DFT results

Compound	Symmetry	System	observed	Method	Remark	Result
Cr2S3	R-3	neutral Cr self-interstitial, simulation box of 30 atoms	-	LDA	doubtful: the moment doesn't fit the electron count, so bands are partly filled on this k-mesh	calculated gap between filled and empty levels 0.000 eV
CrMoAs2I2	-	2D sheet	-	LDA	doubtful: the cells may differ in a second way, such as a distortion that only some of them made, so their differences needn't come from the stated change	magnetic moment 0.4 μB per atom
ordered HfGe0.5Si0.5O4	I-4	neutral antisite Si on the Hf sublattice (site 1 of 2), 24 atoms per supercell, pure elements as reference	-	GGA-PBEsol	doubtful	formation energy 5.8 eV
Ti2CoNiSi2	Pmn21	(100) surface, 5.5 Å film	-	PW91	-	density of states within about 0.2 eV of the Fermi level 1.000 states/eV per atom
Ag3Al5	Amm2	neutral antisite Al on the Ag sublattice (next to 4 Ag and 8 Al), Al-rich case, periodic cell with 32 atoms	-	GGA-PBEsol	-	formation energy 0.0 eV
Sr2CN2Cl2	C2/m	(010) facet, slab thickness = 6.3 Å	-	r2SCAN+D4	-	calculated band gap 3.6 eV
HfZrCN	R3m	neutral antisite Zr on the Hf sublattice, simulation box of 28 atoms	-	GGA-PBE	-	mean outward shift of the defect site's first shell of neighbours 0.021 Å; largest shift of a host atom 0.027 Å
ordered HfSe0.75S0.25Te	-	2D sheet	-	GGA-PBE	-	formation energy -1.1 eV per atom
ordered CoGe0.25Si0.75	R3	substitutional Al impurity at the Co site (next to 6 Co, 1 Ge and 6 Si), 1/16 substitution	-	GGA-PBEsol	doubtful	net spin moment of the cell 0.220 μB; largest spin moment on one atom 0.021 μB
ordered Ge0.5SiSn0.5C	I-4m2	neutral antisite Ge on the Si sublattice, 30 atoms per supercell, pure elements as reference	-	r²SCAN	-	formation energy 0.5 eV
cubic BaSnO3	Pm-3m	-	longitudinal speed of sound = 6150 m/s (cubic perovskite), transverse speed of sound = 3814 m/s (ceramic, 95% dense, ultrasonic pulse-echo), Debye temperature = 522 K (ceramic, from elastic constants, 95% dense, ultrasonic pulse-echo)	MACE-MPA-0 (machine-learned potential)	-	longitudinal speed of sound in a polycrystal 5.944 km/s; transverse speed of sound in a polycrystal 3.470 km/s; elastic Debye temperature 468.3 K
ZnInGaTe4	I-4	substitutional Ag impurity at the Zn site, 1/5 substitution	-	RPBE+D3	-	calculated widest gap near the Fermi level 1.017 eV; calculated gap between filled and empty levels 0.000 eV
TiVGe4	F222	Mn substituting for V, 1 in 6	-	r²SCAN	doubtful	substitution energy 0.8 eV
TaNbC2	P-6m2	neutral C vacancy (next to 6 Nb), 32-atom cell, from the pure elements	-	GGA-PBE	-	formation energy 1.0 eV
TiMoSe4	Pmma	sheet, 4 layers	-	LDA	-	density of states within about 0.2 eV of the Fermi level 0.593 states/eV per atom
MnAlGe	-	(001) film, about 12 Å thick	-	GGA-PBEsol	-	work function 4.6 eV
MoO3-II	P21/m	-	MoO3 (orthorhombic, Pnma): formation enthalpy = -745 kJ/mol (298 K)	SCAN	doubtful: it includes the strain energy of another functional's geometry	formation energy -2.1 eV per atom
Janus SnSSe	-	2D sheet, 2-layer-thick film	-	GGA-PBE	-	calculated smallest direct gap 1.186 eV
SnGeO4	Pmn21	neutral Ge vacancy, 24-atom cell	-	LDA	-	net spin moment of the cell 3.939 μB; largest spin moment on one atom 0.605 μB
TaWTe4	P-6m2	-	-	rev-vdW-DF2	-	lattice constant a 3.605 Å; lattice constant c 13.96 Å
ordered Zr0.4Ti0.6N	R-3m	-	-	r²SCAN	-	density of states within about 0.4 eV of the Fermi level 0.375 states/eV per atom
TiNbAlC	P-3m1	(10-10) facet, slab thickness = 5.3 Å	-	GGA-PBEsol	-	work function 4.4 eV
TaWSi4	C2/m	(100) facet, slab thickness = 16.0 Å	-	GGA-PBEsol	-	surface energy 2.5 J/m²
ordered ScTa0.5Nb0.5O4	Cm	-	-	GGA-PBEsol	-	density 4.998 g/cm³; mean distance to the nearest neighbour 1.933 Å; lattice constant a 12.86 Å; lattice constant b 3.897 Å; lattice constant c 6.821 Å; β of the conventional cell 107.1 °
Ge2BiSb3Te8	Pm	2D sheet, 2-layer-thick film	-	LDA	-	calculated band gap 0.0 eV
Y6Cd2AlGaS14	P3	-	-	PET-MAD-S 1.6 (machine-learned potential)	-	bulk modulus 57 GPa
CoAg	R-3m	(11-20) facet, slab thickness = 8.1 Å	-	GGA-PBE	-	work function 4.1 eV
GeSi5	Imm2	(100) surface, 7.8 Å film, hydrogen-capped	-	HSE	-	calculated band gap 1.9 eV
YSc2InN4	I-4m2	substitutional Zn impurity at the In site, 1/4 substitution	-	GGA-PBE	-	substitution energy 0.9 eV
LuScSi2O7	C2	-	-	r2SCANh	-	calculated band gap 6.3 eV
Ga3PAsSb	Imm2	-	-	PET-OMat-S+D3(BJ) (machine-learned potential)	-	volume 24 Å³ per atom
BaSrNiAsO6	F-43m	neutral vacancy on the Ba sublattice, simulation box of 40 atoms	-	LDA	doubtful	density of states within about 0.4 eV of the Fermi level 0.647 states/eV per atom